When the reaction HF + SiF3(SiF3) → SiHF3 + SiF4 in aqueous solution (1 M undissociated species in pure water, implicit solvent only) is calculated with r2SCAN-D4/SMD//B3LYP-D4 (remark: checked against only a few measurements; the continuum hydrates HF too weakly), the ΔG_rxn at 25 °C is -165.8 kJ/mol. When a Ga atom (bonded to 4 O; 2.94 Å from the defect) at an O vacancy (charge +2; the missing O was bonded to 1 In, 1 Ga and 2 Zn; nearest metals Zn at 2.1 Å, Zn at 2.3 Å, Ga at 2.3 Å, In at 2.6 Å and Ga at 2.9 Å) in amorphous 1:1:4 indium-gallium-zinc oxide is calculated with HSE06 on r2SCAN geometries (remark: such values missed their lab check; a learned potential made the glass), the ⁷¹Ga quadrupole coupling C_Q (eQV_zz/h) is -13.1 MHz. We ran RPBE//rev-vdW-DF2 on the reaction CH3OH* → CH2OH* + H* on Rh(111) precovered with 1.9 (MeCp) per nm² (1.57 nm² cell) and found that its Ea from the adsorbed reactant is 0.89 eV and its reverse activation energy relative to the separately adsorbed products is 0.57 eV. When Bi replacing Zn (BiZn) in ordered Mg0.5Zn0.5O in Pmc21 (chemically ordered alloy, elemental reservoirs (Δμi = 0 for all species)) is calculated with DFT-HSE06 (remark: not checked against measurements), the formation energy for EF in the middle of the band gap is 2.10 eV, the thermodynamically stable charge state at EF = E_VBM + Eg/2 is 1 e, the formation energy in the +3 charge state with the Fermi level at the valence band maximum is -0.94 eV, the formation energy in the +2 charge state with the Fermi level at the valence band maximum is -0.59 eV and the formation energy in the +1 charge state with the Fermi level at the valence band maximum is 0.16 eV.